Calculations on an Al atom (bonded to 4 O at 1.72 to 1.87 Å; bonded to the added O; 3.8 Å into the amorphous Al2O3 from the interface) at interstitial O (charge 0; 2.3 Å into the amorphous Al2O3 from the interface) in a stack of amorphous Al₂O₃ film on amorphous InGaZnO₄ with r2SCAN ΔSCF on HSE06 geometries (remark: atoms' shifts narrowly missed their lab check; one small model of the interface; includes a wider rearrangement of the stack; atoms move off their sites; the frozen core made Al's shifts 12% off in test molecules) yield an Al 2p chemical shift from the average binding energy in the bulk-like region of the amorphous Al₂O₃ in the absence of the defect of 0.35 eV. Calculations on an F atom (in C4F6; bonded to C, and to Ti of the surface; F-C 1.38 Å, F-surface Ti 2.46 Å) of reacted hexafluorobutadiene (rearranged) on clean anatase TiO₂(101) (areal coverage of 0.86 per square nanometer) with r2SCAN+rVV10 (remark: other products may be lower) yield a height above the topmost non-hydrogen atom of the adsorbate-free surface of 1.4 Å. With PBEsol ΔSCF on r2SCAN+rVV10 geometries, we obtain for a Si atom (bonded to 3 H and N) of intact adsorbed SiH3(NiPr2) on clean β-Si₃N₄(0001) surface (areal coverage of 0.67 per square nanometer) (remark: its lab check passed, but had no case like this; the surface is metastable, as it has a lower form; at best metastable, as a reacted form is lower) a Si 2p3/2 core ionization energy (relative to the vacuum level of the surface with no adsorbate, calibrated using one experimental peak) of 107.47 eV and a Si 2p3/2 CLS relative to the substrate component of 0.75 eV. Calculations on a surface Ir atom (bonded to 9 Ir, and to Ta of the adsorbate; 0.1 Å above the adsorbate-free surface's top heavy atom; one of 2 alike) beside the adsorbed product of the step Ta(NMe2)5 → Ta(NMe2)4* + NMe2* on bare (111)-oriented iridium surface (areal coverage of 0.98 per square nanometer) with r2SCAN on r2SCAN+rVV10 geometries (remark: the product may have lower forms) yield a net Bader charge of the iridium atom in the ground state of -0.39 e, a Bader charge of Ir with the core hole (hole charge included) of -0.51 e and a spread of initial-state Ir 4f7/2 binding-energy shifts over like sites (maximum minus minimum) of 0.06 eV. With HSE, we obtain for Nb on Hf's site next to a vacancy of O in monoclinic HfO2 (P21/c) (charge -3, spin 1, on the O site with 3 Hf at a mean 2.08 Å, about C1 symmetry, nucleus: Hf with 7 O at 2.04 to 2.26 Å, 3.85 Å from the atom with the most spin) (remark: hardly checked against measurements for such a metal; the ground state is unsure; the isotropic part lacks core polarization) a ¹⁷⁷Hf HFC principal value Aii (lowest in magnitude) of 4.43 MHz, an intermediate-magnitude principal value of the ¹⁷⁷Hf hyperfine tensor of 4.63 MHz and a largest-magnitude principal value of the ¹⁷⁷Hf hyperfine tensor of 5.17 MHz. With PBE0-D3(BJ)//ωB97X-D3(BJ), we obtain for the abstraction SiCl(CH₃)₃(g) + NH₂(g) → SiCl(CH₂)(CH₃)₂(g) + NH₃(g) (remark: the same calculation in ωB97M-V missed its lab check on activation energies) an activation enthalpy ΔH‡ at 298 K for the doublet pathway from isolated reactants of 17.2 kJ/mol. With DD-PBE0 on HSE06 geometries, we obtain for the Li_{Al}–Ti_{Al} complex in wurtzite AlN (charge +1, spin 1, about C1 symmetry, nucleus: Li with 4 N at 1.91 to 2.28 Å, part of the defect, 2.16 Å from the atom with the most spin) (remark: the ground state is unsure) an isotropic hyperfine constant a(⁷Li) of -3.23 MHz, an anisotropic ⁷Li hyperfine constant b (A∥ = a + 2b) of -1.66 MHz, a ⁷Li quadrupolar coupling constant CQ of 0.36 MHz and an atomic spin population (Voronoi partitioning) of 0.073 electrons. With harmonic transition-state theory on rev-vdW-DF2, we obtain for the reaction Pt(CH3)(Cp)* → Pt(CH3)* + (Cp)* on Pt(111) (remark: this method missed its lab check on barriers; an adsorbate's ring lies on the surface, and has nearly left its metal; the saddle has no imaginary mode on a rigid slab) a log10 k_fwd (s⁻¹) at 200 °C of 9.3, a log10 k_fwd (s⁻¹) at 300 °C of 10.1 and a log10 k_fwd (s⁻¹) at 400 °C of 10.6. With RPBE on rescaled r2SCAN geometries, we obtain for an unsupported Ø 0.79 nm nanowire with [010] axial orientation, made of Ru₂Si (Pnma, orthorhombic) (15 atoms per unit cell, composition Ru₁₀Si₅) (remark: functionals differ widely on its moments) a largest local magnetic moment on any atom of 0.88 μ_B, a minimum local magnetic moment (negative if antiparallel to the largest) of -0.03 μ_B and a net total of the atom-resolved magnetic moments (15-atom cell) of 3.24 μ_B. With r²SCAN, we obtain for Pt on one Ni site paired with N displaced from the center of a second, vacant Ni site in NiSi (Pnma, orthorhombic) (MnP-type, 96-site supercell, r = 3.45 Å (lattice-site spacing 3.34 Å), sharing 1 host neighbour(s), N environment 3 Si, 1 Ni) (remark: not checked against measurements; may include binding to the vacancy beside N) a pair binding energy (positive when binding is favorable) of 0.136 eV. Calculations on an O atom (bonded to 2 Ga and 1 Zn at 1.85 to 1.96 Å) in a-In–Ga–Zn–O with cation ratio In:Ga:Zn = 1:3:2 (defect-free, melt-quenched sample 6) with LAK on r2SCAN geometries (remark: such values missed their lab check; a learned potential made the glass; the sign means little, as η is near 1) yield a C_Q (e²qQ/h) of ¹⁷O of -4.18 MHz. With transition-state theory on PBEsol with r2SCAN+rVV10's prefactor, we obtain for a single Ni atom adsorbed at the B step edge (triangular microfacet) of Al(111) (remark: the same calculation in r2SCAN+rVV10 missed its lab check on barriers; the adatom is metastable, as it's lower once it enters or rearranges the surface) a rate constant k(25 °C) per path for terrace hops of 6.1e+09 s⁻¹, a rate constant k(100 °C) per path for terrace hops of 2.2e+10 s⁻¹ and a rate constant k(250 °C) per path for terrace hops of 9.3e+10 s⁻¹. With r²SCAN, we obtain for interfacial diffusion of Ti at the Cu(111)/TaN(0001) coincidence interface with Ta-terminated WC-type TaN (4:3 coincidence cell, rotation angle 30°, TaN strained by -0.6% and -0.6%) (remark: this method missed its lab check; an idealized interface) a ΔE for moving the solute from its most stable bulk Cu site to the segregation site (negative = downhill) of -0.35 eV. Calculations on the third TS of aqueous Si–N bond scission by HF in SiF₃-NHSiF₃ (a molecular model of silicon nitride) (3 further explicit waters, etchant at 1 mol/L, associative path; at this point: H transfer) with ωB97M-V/SMD//B3LYP-D4 yield a WBI(Si–N_leaving) of 0.52, a q_IAO(central Si) of 1.97 e and an IAO atomic charge on the departing N atom of -1.13 e. Calculations on In_{Sn} in rutile SnO₂ (charge +1, spin 1, approx. C2v) with PBEsol on HSE06 geometries (remark: not a gapped ground state in this method) yield a total spin-up minus spin-down population of the In atoms of -0.01 electrons, a total spin-up minus spin-down population of the O atoms of 2.06 electrons and a total spin-up minus spin-down population of the Sn atoms of -0.05 electrons. Calculations on the decomposition of Co(CH₂CHCH₂)(CO)₃* to Co(CH₂CHCH₂)(CO)₂* + CO* on CH₃-covered Co/Si-terminated CoSi(100) at 5.1 CH₃/nm² (simulation cell of 1.56 nm² in the surface plane) with optB88-vdW//rev-vdW-DF2 (remark: the same calculation in rev-vdW-DF2 missed its lab check on clean surfaces' barriers; the clean surface's value is doubtful) yield a ΔΔE_TS (covered − clean, each vs. gas phase) of 0.67 eV. With r²SCAN, we obtain for the C_{Si}–Clᵢ complex in diamond cubic Si (Fd3̄m, cubic) (total magnetic moment 0 μB for q = +1 and 1 μB for q = 0) (remark: such energies were too low in their lab check) a vertical optical transition energy for electron ionization at q = 0 of 0.34 eV and an Eem for hole capture at q = 0 (vertical, if radiative) of 0.44 eV. Calculations on the polar Pca2₁ phase of HfO₂ with 3.12 cat.% Ba and 3.12 cat.% W (zero stress, single Hf₃₀BaWO₆₄ SQS, homogeneous polarization switching via the tetragonal phase) with r²SCAN (remark: not checked against measurements; the tetragonal structure is distorted) yield a polarization switching barrier of 61.0 meV per formula unit, a reaction energy of polarization switching, E_final − E_initial, without dopant rearrangement of -11.3 meV per formula unit and a Psp (half the switching charge along c) of 49.7 μC cm⁻². Calculations on the Ca_{Al}–Ga_{Al} complex in sapphire (Al₂O₃) (charge 0, spin 1/2, about C1 symmetry, nucleus: O with 3 Al at 1.87 to 2.00 Å, with the most spin) with HSE yield an isotropic ¹⁷O hyperfine constant A_iso of -54.2 MHz, an axial component of the ¹⁷O hyperfine tensor, (A∥ − A_iso)/2 of -90.7 MHz, a quadrupolar coupling constant χ of oxygen-17 of -9.29 MHz, a quadrupole asymmetry parameter of 0.34, an atomic spin population (Voronoi partitioning) of 0.554 electrons and an atomic s spin population ρs (PAW sphere) of 0.011 electrons. With r2SCAN + one-dimensional multiphonon theory with HSE06 coupling, we obtain for Re on Cd's site in zinc-blende CdTe (F-43m) (net spin 4 μB at charge +1 and 5 μB at charge 0, in a metastable form at charge +1) (remark: other routes probably dominate; such values missed their lab check badly, and real capture can be far faster) a direct NMP electron capture cross section, 300 K, charge state +1 of 7.1e-20 cm². Calculations on an O atom (bonded to 3 In; 2.97 Å from the defect) at an O vacancy (charge 0; the missing O was bonded to 2 In and 1 Ga; nearest metals Ga at 1.6 Å, In at 1.8 Å, In at 2.5 Å, In at 3.3 Å and In at 3.5 Å) in a-In–Ga–Zn–O with cation ratio In:Ga:Zn = 4:1:1 with LAK on r2SCAN geometries (remark: such values missed their lab check; a learned potential made the glass) yield a C_Q (e²qQ/h) of ¹⁷O of 4.36 MHz. With HSE, we obtain for an As vacancy near the interface of pseudomorphic Al0.25Ga0.75As on GaAs(001) (9.2 Å into the GaAs from interface 1, at a site bonded to 4 Ga) (remark: one site in one model; the defect moves or rebonds away from this site; this method missed its lab check) a Fermi-contact term A_iso for Ga-69, atom of highest spin density, q = -2 of -151.8 MHz. With r2SCAN-D4/SMD//B3LYP-D4 with 12 explicit outer waters, we obtain for the reaction [Fe(C₂H₃N₃)(H₂O)₅]²⁺ + C₂H₃N₃ ⇌ [Fe(C₂H₃N₃)₂(H₂O)₄]²⁺ + H₂O in aqueous solution (ligand, in any protonation state: 1,2,4-triazole) (remark: the same calculation in ωB97M-V/SMD missed its lab check; the method's mean absolute error on like measurements is 2.9 log units) a log₁₀ K_bind (25 °C) of -0.2. Calculations on a free-standing 1.1 nm thick (110) film of Os2Al3 (I4/mmm) (5 atomic layers, 300 K, current along [1-1-1]) with RPBE on rescaled r2SCAN geometries (remark: not checked against measurements) yield a conductance per unit width in the ballistic limit of 6.91 G₀/nm, a Sharvin conductance per unit area of 0.482 ×10¹⁵ S/m², a ballistic G/A as a fraction of the bulk value of 1.61 and a bulk-normalized conductivity (CRTA, same τ as bulk) of 1.23. With PBEsol on rescaled r2SCAN geometries, we obtain for an unsupported Ø 1.36 nm nanowire with [010] axial orientation, made of PdSi (Pnma, orthorhombic) (34-atom Pd₁₇Si₁₇ repeat unit, axial transport at 300 K) (remark: not checked against measurements) a ballistic conductance at E − EF = -0.2 eV of 7.98 G₀, a ballistic conductance at E − EF = -0.1 eV of 7.77 G₀, a ballistic conductance at E − EF = +0.1 eV of 6.78 G₀ and a ballistic conductance at E − EF = +0.2 eV of 7.29 G₀. With transition-state theory with Eckart tunneling on PBE0-D3(BJ)//ωB97X-D3(BJ), we obtain for the abstraction RuH₂(PF₃)₄(g) + CH₃(g) → RuH(PF₃)₄(g) + CH₄(g) (remark: not checked against measurements; overstated, as the saddle lies below the reactants) a log10(k∞/cm³ molecule⁻¹ s⁻¹) at 100 °C of -12.1, a log10(k∞/cm³ molecule⁻¹ s⁻¹) at 200 °C of -12.3, a log10(k∞/cm³ molecule⁻¹ s⁻¹) at 300 °C of -12.3 and a log10(k∞/cm³ molecule⁻¹ s⁻¹) at 400 °C of -12.3. With HSE06 on r2SCAN+rVV10 geometries, we obtain for layered hexagonal (held flat) Zn0.67Mg0.33O with S on 8.33% of the anion sites (stress-free, one quasi-random Zn32Mg16O44S4 cell) (remark: this method missed its lab check) a calculated VBM–CBM gap (counting any defect levels) of 3.01 eV. With ωB97M-V/SMD//B3LYP-D4, we obtain for the aqueous cleavage of the Si-P bond of SiH2(OH)-PH2 (a cluster model of phosphorus-doped silicon) by water (helped by H3PO4) (3 additional explicit water molecules, 1 M etchant, associative mechanism) (remark: this method missed its lab check) a Gibbs free energy of association of the separated reactants into the reactant complex at 25 °C of 20.0 kJ/mol, a ΔG_TS1 relative to infinitely separated reactants (transfer of 2 H), 25 °C of 79.8 kJ/mol, a relative Gibbs free energy of Int1 (bond unbroken, 25 °C, separated reactants = 0) of 57.9 kJ/mol, a free energy of the second transition state (formation of the Si–O bond) relative to the isolated reactants at 25 °C of 72.8 kJ/mol, a free energy of intermediate 2 (an adduct) with respect to the isolated reactants at 25 °C of 37.2 kJ/mol and a Gibbs free energy change from the separated reactants to the product complex at 25 °C of -46.8 kJ/mol. Calculations on an ordered monolayer of the silanetriol C6H8O3Si (O-H* + R-Si(OH)3 → O-Si(OH)2R* + H2O, R = phenyl) on 4H-SiC(0001), with one OH on each top Si atom with rev-vdW-DF2 (remark: not checked against measurements; on the hexagonally stacked one of this polytype's two terraces; the silanes aren't cross-linked; a small difference, which magnifies errors) yield a ΔE per added molecule (3.49 → 4.07 molecules/nm², ΔE < 0 favorable) of 1.2 eV and a ΔE per added molecule (4.07 → 4.88 molecules/nm², ΔE < 0 favorable) of 3.4 eV. With r2SCAN+rVV10//rev-vdW-DF2, we obtain for atomic H adsorbed on Al-terminated RuAl(100) precovered with 3.7 I per nm² (1.07 nm² cell) (remark: the same calculation in rev-vdW-DF2 missed its lab check on clean surfaces) a ΔEf (vs. H₂(g)) of -0.31 eV and a change in adsorbate binding energy from the clean surface (positive = weakened, negative = strengthened) of -0.21 eV. With r2SCAN-D4//ωB97X-D3(BJ), we obtain for the gas-phase ion-pair formation e⁻ + MnCp(CO)2(N2) → Mn(CO)2(N2)⁺ + Cp⁻ + e⁻ (remark: not checked against measurements) a thermochemical threshold Eth(0 K) of 9.78 eV. With LAK on r2SCAN geometries, we obtain for an O atom (bonded to 2 Ga and 1 Zn; 3.84 Å from the defect) at interstitial H (charge -1; as H on metal; nearest metals Zn at 1.6 Å, Zn at 2.0 Å, Zn at 2.4 Å, Ga at 2.5 Å and Ga at 2.9 Å) in amorphous Ga-Zn-O with Ga:Zn = 1:2 (remark: such values missed their lab check; a learned potential made the glass; usually not the lowest form at this charge; includes a lasting rearrangement of the glass) a C_Q (e²qQ/h) of ¹⁷O of 5.63 MHz.